Within r2SCAN meta-GGA, CaMgIn6 (P-6m2) is found to have a shear modulus of 6.7 GPa, a Young's modulus of 19.0 GPa, a Poisson ratio of 0.43, a density of 6.20 g/cm³, a hydrostatic bulk modulus of 42.0 GPa and a universal anisotropy index of 0.11.
Within r²SCAN+U, K2CoO2 (P21/c) is found to have a shear modulus of 13.7 GPa, a Young's modulus of 36.5 GPa, a Poisson ratio of 0.33, a density of 2.95 g/cm³, a hydrostatic bulk modulus of 34.3 GPa and a universal anisotropy index of 0.51.